[HSE06 ΔSCF on r2SCAN+rVV10 geometries] monoclinic HfO2(-111) hydroxylated to 2.3 bridged and 2.3 terminal OH groups/nm², surface Hf atom (bonded to 6 O, and to N of the adsorbate; 1.5 Å below the adsorbate-free surface's top heavy atom; one of 2 alike) beside the adsorbed product of the step O-Hf(NEtMe)3* + O → O-Hf(NEtMe)2(NMeCHMe)* + OH (earlier: Hf(NEtMe)4 binds at O-H and loses NEtMe as HNEtMe), surface coverage 0.76 nm⁻² (remark: its lab check passed, but had no case like this; the product may have lower forms; less sure, as electrons probably drifted into a level that the hole pulls down; less sure for a transition metal in a compound): core-level Hf 4f7/2 binding-energy shift (relative to the substrate's own line) = -0.14 eV
[PBEsol ΔSCF on r2SCAN+rVV10 geometries] Ge(100)-(2×1), with one H on each dimer atom, Al atom (in C4H10AlO; bonded to O and C, and to Ge of the surface) of the adsorbed product of the step Ge-H* + AlMe2(OiPr) → Ge-AlMe(OiPr)* + CH4, coverage 0.78 per nm² (remark: not checked against measurements; the product may have lower forms): core-level Al 2p3/2 binding-energy shift (relative to Al bonded to O and 2 C in gaseous AlMe2(OiPr)) = -1.33 eV
[HSE06 ΔSCF on r2SCAN+rVV10 geometries] (001)-oriented anatase TiO2 after surface hydroxylation (4.7 × 10¹⁴ terminal OH groups/cm²), C atom (bonded to 2 H, N and C) of intact adsorbed BuNH2, surface coverage 0.78 nm⁻² (remark: not checked against measurements; the real surface's full reconstruction is left out; at best metastable, as a reacted form is lower): core-level C 1s binding-energy shift (relative to C bonded to 2 H, N and C in gaseous BuNH2) = 0.21 eV
[transition-state theory with Eckart tunneling on r2SCAN-D4//ωB97X-D3(BJ)] bimolecular gas-phase exchange RuF5 + SiH(CH3)3 → RuHF4 + SiF(CH3)3 (remark: not checked against measurements; in ωB97M-V at 300 °C it's limited by collisions, so only an upper bound; overstated, as the saddle lies below the reactants): log10 of the rate constant in cm³ molecule⁻¹ s⁻¹ (100 °C, high-pressure limit) = -9.5, log10 of the rate constant in cm³ molecule⁻¹ s⁻¹ (200 °C, high-pressure limit) = -9.5, log10 of the rate constant in cm³ molecule⁻¹ s⁻¹ (300 °C, high-pressure limit) = -9.4, log10 of the rate constant in cm³ molecule⁻¹ s⁻¹ (400 °C, high-pressure limit) = -9.4
[optB88-vdW//rev-vdW-DF2] Ru(PhEt)(chd) adsorbed on Ru(10-15) precovered with 11.8 H per nm², 1.69 nm² cell, PhEt: ethylbenzene, chd: 1,3-cyclohexadiene (remark: the same calculation in rev-vdW-DF2 missed its lab check on clean surfaces; an adsorbate's ring lies on the surface, and has nearly left its metal): adsorption energy (negative if bound) = -3.51 eV
[BEEF-vdW on rev-vdW-DF2 geometries] bare wurtzite ZnO(10-10), ordered monolayer of the carboxylic acid C12H24O2 (R-COOH → RCOO* + H*, R = undecyl, H* on a surface anion) (remark: not checked against measurements; a small difference, which magnifies errors): reaction energy per added molecule (on going from 2.98 to 3.98 per nm², negative if favourable) = -1.8 eV, reaction energy per added molecule (on going from 3.98 to 4.47 per nm², negative if favourable) = -2.3 eV
[DD-RSH-CAM] Al3InAs4 [No. 215], F at the As position, ordered alloy (remark: a charge may not be stable; a further charge may be stable): lowest stable charge = -2 e
[HSE06-D3(BJ)//r2SCAN+rVV10] Y2O3 (bixbyite), (111) surface, no adsorbates, reaction Y* + 3 HCl(g) + THF(g) → Y vacancy holding 3 H + YCl3(THF)(g) at a top Y atom (originally bonded to 5 O), 1.94 nm² slab cell (remark: not checked against measurements): overall reaction energy per atom removed = -1.73 eV
[rev-vdW-DF2] TiF4 on the CH3-modified Al3Ti(110) slab (aluminum termination, initial CH3 surface density 7.1 per nm²), slab cell with a surface area of 1.4 nm² (remark: the surface itself rearranges; the layer rearranges into a lower form than its reference; an adsorbed state may be short-lived; the layer has a lower arrangement that the search missed; the search may have missed a lower arrangement of the layer; the layer is metastable): work function change on adsorption = 0.15 eV, highest harmonic wavenumber of the adsorbate = 641 cm-1
[r2SCAN+rVV10] hydroxylated monoclinic ZrO2(-111), with 4.5 bridging OH per nm², band of the Zr-O stretch of O bonded to Hf and Zr (mixed with the antisymmetric Zr-O stretch of O bonded to Hf and three Zr; one mode per cell) at the reacting site before the step O-HfCl3* + H2O → O-HfCl2(OH)* + HCl (earlier: HfCl4 binds at O-H and loses Cl as HCl), 1.3 nm² cell (remark: not checked against measurements; less sure, as it couples to atoms that were held): infrared intensity (per cell, field normal to the surface) = 23 km/mol
[BEEF-vdW on rescaled rev-vdW-DF2 geometries] Zr in place of one Rh atom in the top plane of the stepped Rh(211) surface (remark: the same calculation in rev-vdW-DF2 missed its lab check on pure metals): substitution energy (Zr taken from solid Zr, Rh returned to solid Rh) = -2.35 eV, segregation energy (from the like site 4.5 Å deep, negative if this site is favored) = -0.32 eV
[binary-encounter-Bethe (BEB) theory on G0W0 levels//ωB97X-D3(BJ)] gaseous InCl3(NMe3), name: trichloro(trimethylamine)indium (remark: not checked against measurements): total electron-impact ionization cross section at 100 eV = 24.3 Å², total electron-impact ionization cross section at 200 eV = 19.3 Å², total electron-impact ionization cross section at 500 eV = 11.4 Å², total electron-impact ionization cross section at 1000 eV = 6.94 Å²
[HSE06-D3(BJ)//r2SCAN+rVV10] amorphous SiO2 surface with 4.1 fluorine atoms per square nanometer, etch step (*O)2SiF2 + HCl(g) → (*O)SiClF2 + *OH (HCl breaking the Si-O back bond; once the site has reacted with 1 HF), Si center, neighbors before reaction F (1.56 Å), F (1.57 Å), O (1.60 Å) and O (1.60 Å), scission of the 1.60 Å bond, 1.45 nm² cell (remark: one edge is a state of the slab's back; one patch of a glass that a learned potential made; one site of one small amorphous model; the surface is metastable, as it has a lower form): computed gap of the thin slab with its surface states (before the step) = 7.67 eV, highest occupied level of the slab (before the step, relative to vacuum) = -9.83 eV, lowest unoccupied level of the slab (before the step, relative to vacuum) = -2.16 eV, computed gap of the thin slab with its surface states (at the transition state) = 6.49 eV, computed gap of the thin slab with its surface states (with the products adsorbed) = 7.57 eV
[RPBE//rev-vdW-DF2] Si2H6 adsorbed on Si-terminated Mo3Si(110) precovered with 14.8 F per nm², 1.35 nm² cell (remark: the same calculation in rev-vdW-DF2 missed its lab check on clean surfaces; the surface itself rearranges; the layer rearranges into a lower form than its reference; it may split as it lands; may include a further rebuilding of the surface): adsorption energy (negative if bound) = 0.19 eV
[DFT (LDA)] Al2Se2Te quintuple layer of α-In2Se3 type (Se-Al-Te-Al-Se from the top), six-coordinated metals, centred central anion, AbCaB sequence, ferroelectric-phase cell (remark: not checked against measurements; the gap closes away from the polar form, so it's sensitive to the k-mesh): energy relative to the polar form = -74.67 meV per 5-atom cell
[DFT (r2SCAN)] α-quartz GeO2, Hf at the Ge position complexed with a vacancy on the Ge sublattice, charge-state-specific ground-state geometry (remark: depends on the cell's size; not checked against measurements): relaxation volume (charge -1, Fermi level at the valence band top) = 1.2 Å³, relaxation volume (charge -1, Fermi level at the conduction band bottom) = -5.5 Å³